{"compound": "scheelite-type KTcO4", "space_group": "I41/a", "system": "(001) surface, 12.6 Å film", "method": "r2SCAN meta-GGA", "IP [eV]": 7.92}
{"compound": "AlInGa6Te6Se2", "space_group": "Cm", "method": "rev-vdW-DF2", "remark": "doubtful: the gap is so narrow that the bands may be inverted", "hole conductivity effective mass (directional harmonic mean) [m_e]": 0.150}
{"compound": "β-Ca3N2", "system": "(10-10) facet, 5.3 Å slab", "method": "HSE06 hybrid DFT", "theoretical lowest direct band-gap energy E_dir [eV]": 0.548, "measured": "bulk Ca3N2 (α, anti-bixbyite, Ia-3): band gap = 1.55 eV"}
{"compound": "RbGdTe4", "space_group": "P4/nbm", "system": "(100) facet, 13.5 Å slab", "method": "HSEsol", "theoretical bandgap energy [eV]": 1.39}
{"compound": "K2Sn4SeS7", "space_group": "P1", "method": "r2SCAN meta-GGA", "remark": "doubtful", "hole conductivity effective mass (directional harmonic mean) [m_e]": 2.616}
{"compound": "MnCo3", "space_group": "I4/mmm", "system": "(100) facet, 6.9 Å slab", "method": "HSE06 hybrid DFT", "magnetic moment [μ_B/atom]": 2.38}
{"compound": "Sr2OTe", "space_group": "Cmcm", "method": "GAM", "E_form [eV per atom]": -1.80}
{"compound": "NbCo2Al3", "space_group": "P4/mmm", "method": "SevenNet-l3i5 (machine-learned potential)", "VRH shear modulus G [GPa]": 56.92, "modulus of elasticity (Hill average) [GPa]": 153.1, "C11 [GPa]": 211.8, "C12 [GPa]": 161.1, "C13 [GPa]": 142.5, "C33 [GPa]": 179.3}